Simulation summary

We ran RPBE on P occupying Ti sites at the (011) twin plane in C54 TiSi2 (0.88 solute atoms per square nanometre, a-axis shortest, c-axis longest) (remark: not checked against measurements) and found that its segregation energy from the same sort of site in bulk TiSi2 (negative if bound) (most stable site) is -0.75 eV.